Within r²SCAN+D3(BJ), trigonal Hf3TiS2Se6 [P3m1, trigonal] is found to have a hole effective mass (harmonic mean over directions) of 0.283 m₀.
titanite-type CaGe2O5 [C2/c, monoclinic] (under 16 GPa) was studied in PBEsol, where its hole effective mass (harmonic mean over directions) equals 2.694 m₀ and its median optical transition energy equals 10.30 eV.
Within r2SCAN, rhombohedral MnAl2GeO6 [R3, rhombohedral] (remark: doubtful) is found to have a hole effective mass (harmonic mean over directions) of 4.200 m₀.
Within HSE06, rhombohedral AlBN2 [R3m, rhombohedral] (remark: doubtful) is found to have a hole effective mass (harmonic mean over directions) of 0.639 m₀.
triclinic C9H9ClN2O2 [P-1, triclinic] (biaxially strained by +0.8% in the (001) plane) was studied in LDA, where its hole effective mass (harmonic mean over directions) equals 2.572 m₀.
Within rVV10, orthorhombic CFN [Pmmn, orthorhombic] (under 1.5 GPa) is found to have a hole effective mass (harmonic mean over directions) of 1.625 m₀.
Within r2SCAN, rhombohedral Ba2MgB2O6 [R-3m, rhombohedral] is found to have a hole effective mass (harmonic mean over directions) of 1.332 m₀.
Within PBEsol, cubic MgPo [F-43m, cubic] is found to have a hole effective mass (harmonic mean over directions) of 0.219 m₀, a shear modulus (VRH average) of 9.51 GPa, an isotropic Young's modulus in the Voigt–Reuss–Hill (VRH) scheme of 25.89 GPa, an elastic stiffness coefficient c11 of 38.73 GPa and an elastic stiffness coefficient c12 of 27.30 GPa.
Within r²SCAN+D3(BJ), CdClI [P21/m] is found to have a hole effective mass (harmonic mean over directions) of 0.728 m₀.
Within r²SCAN+rVV10, Hf2Sn2SSe7 [P3m1] is found to have a hole effective mass (harmonic mean over directions) of 0.315 m₀.
Within r2SCAN, tetragonal MgTl2CdF6 [P4/mmm, tetragonal] (under 3 GPa) (remark: doubtful) is found to have a hole effective mass (harmonic mean over directions) of 0.876 m₀.
Within PBEsol, orthorhombic Li2HgSiSe4 [Ama2, orthorhombic] (remark: doubtful) is found to have a hole effective mass (harmonic mean over directions) of 0.627 m₀.
Within r2SCAN, tetragonal Mg4SSe2Te [I-42m, tetragonal] is found to have a hole effective mass (harmonic mean over directions) of 0.772 m₀.
Pt5PdS12 [C2/m] was studied in r²SCAN+D3(BJ), where its hole effective mass (harmonic mean over directions) equals 1.708 m₀.
Within rev-vdW-DF2, orthorhombic GaBN2 [Pmma, orthorhombic] (remark: doubtful) is found to have a hole effective mass (harmonic mean over directions) of 0.789 m₀.
BeMg3S2Se2 [R3m] (-1.5% biaxial strain in the (10-10) plane) was studied in TASK, where its hole effective mass (harmonic mean over directions) equals 0.730 m₀.
orthorhombic PbAg2GeO4 [I222, orthorhombic] (under 16 GPa) was studied in vdW-DF-C09, where its hole effective mass (harmonic mean over directions) equals 0.763 m₀.
tetragonal Fr2PtH4 [I4/mmm, tetragonal] was studied in r²SCAN+rVV10 (remark: doubtful), where its hole effective mass (harmonic mean over directions) equals 4.978 m₀.
Within WC, wolframite-type InTaO4 (biaxially strained by +2% in the (010) plane) (remark: doubtful) is found to have a hole effective mass (harmonic mean over directions) of 3.930 m₀.
wurtzite-kesterite Ag2ZnSiS4 (uniaxial [010] strain of +3%) was studied in PBEsol, where its hole effective mass (harmonic mean over directions) equals 0.784 m₀, its energy relative to the unstrained structure equals 3.235 meV/atom and its uniaxial stress (+ tensile, − compressive) equals 1.793 GPa.
Cd3Be2STe4 [Cm] was studied in HISS (remark: doubtful), where its hole effective mass (harmonic mean over directions) equals 0.338 m₀.
Within TASK, Na2ZnSiSe4 [I-4] (at 4 GPa) is found to have a hole effective mass (harmonic mean over directions) of 0.632 m₀.
theta-Al2O3 [C2/m, monoclinic] (uniaxial [100] strain of +2.4%) was studied in PBEsol, where its hole effective mass (harmonic mean over directions) equals 4.045 m₀, its energy relative to the unstrained structure equals 3.021 meV/atom and its uniaxial stress (+ tensile, − compressive) equals 4.557 GPa.
B2 SrO (under 15 GPa) was studied in LDA, where its hole effective mass (harmonic mean over directions) equals 0.730 m₀.
MnGe4S5 [I4] was studied in PBEsol+U+SOC (remark: not the ground state; doubtful: the gap is so narrow that the bands may be inverted), where its hole effective mass (harmonic mean over directions) equals 0.227 m₀.
rhombohedral InGa5BN7 [R3m, rhombohedral] was studied in r2SCAN, where its hole effective mass (harmonic mean over directions) equals 0.608 m₀.
Within rVV10, C10H10At2N2Pd [C2/m] (remark: doubtful) is found to have a hole effective mass (harmonic mean over directions) of 1.233 m₀.
Within SCAN+rVV10, pyrite-type SiN2 (biaxially strained by +1.2% in the (001) plane) (remark: doubtful) is found to have a hole effective mass (harmonic mean over directions) of 0.721 m₀.
monoclinic SrYLuF8 [C2/c, monoclinic] was studied in r2SCAN (remark: doubtful), where its hole effective mass (harmonic mean over directions) equals 5.511 m₀.
Within r2SCAN, orthorhombic Al2Se3 [Pna2_1, orthorhombic] (under 6 GPa) is found to have a hole effective mass (harmonic mean over directions) of 0.398 m₀.
Within rSCAN, α-cristobalite SiO2 (sheared by +4.5% between the [001] and [110] axes) is found to have a hole effective mass (harmonic mean over directions) of 1.885 m₀, an energy relative to the unstrained structure of 6.904 meV/atom and a shear stress σ_s of 3.428 GPa.
rhombohedral Ga3Al2P4As [R3m, rhombohedral] was studied in SOGGA11, where its hole effective mass (harmonic mean over directions) equals 0.238 m₀.